HSE06 run on Hg₃MnTe₄ [P4̄3m] finished: calculated direct gap E_g^dir = 0.80 eV
HSE06 run on Tl₃ThCl₇ [Cm] finished: calculated direct gap E_g^dir = 4.90 eV, calculated electronic band gap E_g with SOC included = 4.46 eV, calculated spin-orbit-corrected direct band-gap energy = 4.59 eV
GW (G0W0 from r2SCAN) run on Ge3Te2Se [P3m1] finished: calculated direct gap E_g^dir = 0.88 eV, renormalisation factor Z at the valence-band maximum = 0.77, quasiparticle renormalization factor Z at the CBM = 0.77, calculated electronic band gap E_g with SOC included = 0.59 eV, calculated spin-orbit-corrected direct band-gap energy = 0.84 eV
HSE06 run on Cs3Ca2MgCl9 [P-3m1] finished: calculated direct gap E_g^dir = 7.00 eV, calculated electronic band gap E_g with SOC included = 6.86 eV